DFT results

compound & symmetry & functional & formation energy from the elements [eV/atom] \\
\hline
Fe$_{3}$Si$_{2}$Y & P6$_{3}$/mmc & r²SCAN & -0.49 \\